Simulation summary

When a calcium vacancy neighboring hydrogen in an interstitial position in cubic calcium fluoride (charge -1, atom: F with 3 Ca at 2.25 Å, 2.6 Å from the defect) is calculated with DFT (r2SCAN), the ground-state partial charge on fluorine from Bader analysis is -0.83 e and the change in F Bader charge relative to the perfect crystal is 0.02 e. When lanthanum-doped Hf0.5Zr0.5O2 in the polar Pca2_1 phase, La on 12.5% of cation sites with compensating V_O on 3.12% of O sites (one Hf14Zr14La4O62 quasi-random supercell as a single-domain (111) film, equibiaxial strain of +2%, Voigt axes set with 1 on the long axis and 3 on the polarization vector counted from the fluorite structure) is calculated with r2SCAN+rVV10 (remark: not checked against measurements; the polar phase is strongly distorted), the d33,f (clamped film, out-of-plane) is 0.54 pm/V. We ran B2GP-PLYP-D3(BJ)//ωB97X-D3(BJ) on gaseous SeH(CF3) (name: hydrido(trifluoromethyl)selenium) and found that its vertical IE is 10.20 eV. When an O atom (bonded to 3 In and 1 Zn; 3.94 Å from the defect) at an O vacancy holding two H (charge 0; as two H on metals; the missing O was bonded to 4 In; nearest metals In at 2.2 Å, In at 2.2 Å, In at 2.2 Å, In at 2.3 Å and In at 3.7 Å) in a-In–Ga–Zn–O with cation ratio In:Ga:Zn = 4:1:1 is calculated with DFT (r2SCAN) (remark: such values missed their lab check; a learned potential made the glass; includes a lasting rearrangement of the glass), the NQCC C_Q for ¹⁷O is -2.54 MHz and the asymmetry η_Q of the quadrupole coupling tensor is 0.66. We ran r2SCAN + transition-state theory with r2SCAN vibrations on Al3V (I4/mmm) (stoichiometric crystal, D022 structure) (remark: this method missed its lab check on diffusion in compounds; uses lower magnetic states in which it wasn't relaxed; a lower path may exist) and found that its Arrhenius activation energy of the c-axis mass-transport diffusion coefficient of complete formula units (not a tracer coefficient) at 300 °C is 4.44 eV, its log10[D_f.u. (cm² s⁻¹)] for net mass transport, not tracer diffusion, at 100 °C, ∥ c is -58.8, its log10[D_f.u. (cm² s⁻¹)] for net mass transport, not tracer diffusion, at 300 °C, ∥ c is -37.9, its log10[D_f.u. (cm² s⁻¹)] for net mass transport, not tracer diffusion, at 400 °C, ∥ c is -32.1, its pre-exponential term of the formula-unit diffusion coefficient for net transport in the c direction (not a tracer diffusivity) is 10 cm²/s and its ΔV* of the net-transport diffusivity of whole formula units (not tracer), along c is 1.75 atomic volumes. When the gas-phase ligand exchange Pt(MeCp)(CH3)3 + Zn(C2H5)2 → Pt(C2H5)(MeCp)(CH3)2 + Zn(C2H5)(CH3) is calculated with ωB97M-V//ωB97X-D3(BJ) (remark: not checked against measurements), the Δ_rH(298 K) is -22.3 kJ mol⁻¹, the ΔG_rxn (100 °C, 1 bar) is -18.2 kJ mol⁻¹, the ΔG_rxn (200 °C, 1 bar) is -17.6 kJ mol⁻¹, the ΔG_rxn (300 °C, 1 bar) is -17.1 kJ mol⁻¹ and the ΔG_rxn (400 °C, 1 bar) is -16.7 kJ mol⁻¹. We ran r2SCAN+rVV10 on the reaction O-H* + Hf(NMe2)4 → O-Hf(NMe2)3* + HNMe2 (Hf(NMe2)4 = tetrakis(dimethylamido)hafnium) at a full inhibitor layer of pivalic acid (bound by tBuCOOH + OH* → C5H9O2* + H2O; 3.3 per nm²), less one molecule per cell, on a-HfO2 with a surface OH coverage of 6.7 per nm² (lateral cell area: 1.19 nm²) (remark: not checked against measurements; one patch of a glass that a learned potential made) and found that its transition-state level, with the zero of energy at the separated reactants is -0.16 eV, its E_a from the adsorbed state is 0.89 eV, its shift of the transition-state energy by the inhibitor, inhibited less uninhibited surface, each at its best site is 1.89 eV, its reaction energy from the separated reactants to the adsorbed products is -0.70 eV and its overall reaction energy, separated reactants to separated products is -0.89 eV. We ran HSE06 on r2SCAN geometries on an O atom (bonded to 1 In and 3 Ga; to 1 In and 2 Ga without the defect; 3.31 Å from the defect) at interstitial H (charge -1; as H on metal; nearest metals Ga at 1.6 Å, Ga at 2.9 Å, Ga at 3.1 Å, In at 3.2 Å and In at 3.2 Å) in a-In–Ga–Zn–O with cation ratio In:Ga:Zn = 1:4:1 (remark: such values missed their lab check; a learned potential made the glass; usually not the lowest form at this charge; includes a lasting rearrangement of the glass) and found that its NQCC C_Q for ¹⁷O is 2.88 MHz. When cyclo[C(CHCH)CCHCHCH]_ads → cyclo[C(CHC)CCHCHCH]_ads + H_ads at the rhodium (211) surface is calculated with harmonic transition-state theory on rev-vdW-DF2 (remark: this method missed its lab check on barriers), the decadic logarithm of the forward rate coefficient in s⁻¹ at 200 °C is 7.8, the decadic logarithm of the forward rate coefficient in s⁻¹ at 300 °C is 8.8, the decadic logarithm of the forward rate coefficient in s⁻¹ at 400 °C is 9.5 and the log10(k_rev/s⁻¹) at 300 °C, per site at unit coverages is 7.2. We ran ωB97M-V//ωB97X-D3(BJ) on the gas-phase ligand exchange Ir(acac)(CO)2 + BH3 → IrH(CO)2 + BH2OC(CH3)(CHC(CH3)(O)) (acac: acetylacetonate) (remark: not checked against measurements) and found that its relative enthalpy ΔH of the singlet TS in step 2 of 2 at 298 K (separated reactants as zero) is -39.3 kJ mol⁻¹. We ran r2SCAN with spin–orbit coupling + Boltzmann transport with a constant mean free path on the lutetium nickel arsenide Lu2Ni12As7 (P-6, No. 174) (r2SCAN lattice parameters and atomic positions) (remark: the same calculation in r2SCAN missed its lab check; so anisotropic that a polycrystal's value can lie far from the mean) and found that its single-band carrier concentration at 295 K from the absolute value of the mean R_H is 0.700 ×10²² cm⁻³ and its Hall mobility at 295 K normalized to a 1 nm mean free path is 3.25 cm2/V·s. We ran rev-vdW-DF2//r2SCAN+rVV10 on the etch reaction PdCl2(s) + CO(g) → PdCl2(CO)(g) of bulk PdCl2 (Pnnm) (remark: only r2SCAN+rVV10 has a lab check's verdict) and found that its overall reaction energy per atom removed is 0.88 eV.